Si₀.₅Ge₀.₅(100)-(2×1):H surface (initially one H per dimer atom) with HF added at a coverage of 3.3 nm⁻², recoil ejection of F from the surface, outermost F atom with 1 F-Si bond to the surface, recoil along the outward surface normal, 1.22 nm² cell, 0 K
functional: r2SCAN
length of its F-Si bond to the surface (before the kick): 1.59 Å
Bader charge of the kicked F (before the kick): -0.84 e